MACE-MPA-0 (machine-learned potential) run on Sc2InS [R3m] (remark: without LO-TO splitting) finished: highest phonon wavenumber at q = 0 (without LO–TO splitting) = 314 cm⁻¹
r2SCAN meta-GGA run on rhombohedral Mg4RhPd2Ag [R-3m] finished: volume per atom = 15.9 Å³ per atom
DFT (PBEsol) run on rhombohedral Sc5SeTe4 [R-3m] finished: C33 = 97.84 GPa, C44 = 58.82 GPa, ν_H = 0.301, polycrystalline P-wave velocity = 4.524 km/s, shear sound speed (polycrystalline) = 2.414 km/s, Debye characteristic temperature from elastic data = 280.5 K
SG4 run on orthorhombic AgSnBi [Fddd], lattice fixed to that of AuSnBi finished: average DOS within approximately ±0.4 eV of the Fermi level = 0.413 states/eV per atom